First-principles data

compound & system & theory & remark & O 1s BE (vs. E_vac of the adsorbate-free surface, one-point calibration to experiment) [eV] & O 1s binding energy shift relative to the substrate peak [eV] \\
\hline
In₂O₃(111) (bixbyite, clean surface) & O atom (bonded to H and C, and to In of the surface; donating an H bond to O) of intact adsorbed acetylacetone (enol), adsorbate coverage of 0.56 per nm² & HSE06 ΔSCF on r2SCAN+rVV10 geometries & at best metastable, as a reacted form is lower & 537.36 & 2.46 \\